Computed values

GGA-PBE run on ordered Ge0.5Si0.5O2 (P21) finished: ⟨d⟩ from the Ge site to its 4 NNs = 1.761 Å
GGA-PBEsol run on ordered Ge0.25Si0.75O2 (C2), in the unit cell of SnSi3O8 (remark: doubtful) finished: ⟨d⟩ from the Ge site to its 4 NNs = 1.760 Å
GGA-PBE run on MgGeO3 (C2/m) finished: ⟨d⟩ from the Ge site to its 4 NNs = 1.796 Å
GGA-PBEsol run on ordered Ge1.5Si1.5N4 (C2) finished: ⟨d⟩ from the Ge site to its 4 NNs = 1.844 Å
GGA-PBEsol run on Hf2GeSiO8 (I-4m2) (remark: doubtful) finished: ⟨d⟩ from the Ge site to its 4 NNs = 1.740 Å
GGA-PBE run on GeSn5O6 (Cm) finished: ⟨d⟩ from the Ge site to its 4 NNs = 2.109 Å
r²SCAN run on ordered Sn0.625Ge0.375 (Cm) finished: ⟨d⟩ from the Ge site to its 4 NNs = 2.676 Å
GGA-PBE run on ordered Ge0.2Si0.8 (Cm) finished: ⟨d⟩ from the Ge site to its 4 NNs = 2.417 Å
GGA-PBEsol run on GeCO4 (P2) finished: ⟨d⟩ from the Ge site to its 4 NNs = 1.753 Å
GGA-PBE run on GeO2 (Cc) finished: ⟨d⟩ from the Ge site to its 4 NNs = 1.765 Å
GGA-PBE run on Ti2GeO6 (C222) (remark: doubtful) finished: ⟨d⟩ from the Ge site to its 4 NNs = 1.757 Å
r²SCAN run on ordered Sn0.875Ge0.125 (Cm) finished: ⟨d⟩ from the Ge site to its 4 NNs = 2.713 Å
GGA-PBE run on GeCdZn4O6 (Cm) finished: ⟨d⟩ from the Ge site to its 4 NNs = 2.204 Å
GGA-PBEsol run on LiCaHGeO4 (P21) finished: ⟨d⟩ from the Ge site to its 4 NNs = 1.772 Å
GGA-PBEsol run on Si2GeO6 (C2) finished: ⟨d⟩ from the Ge site to its 4 NNs = 1.740 Å
r²SCAN run on ordered Ge0.5625Si0.4375 (Cm) finished: ⟨d⟩ from the Ge site to its 4 NNs = 2.418 Å
GGA-PBEsol run on Ge2CO6 (C2) finished: ⟨d⟩ from the Ge site to its 4 NNs = 1.758 Å